monoclinic Pb5MgSe6 in C2/m, No. 12 by GFN1-xTB (tight binding) -> lowest optical-branch frequency at the BZ center (negative for an imaginary mode) 24.94 cm-1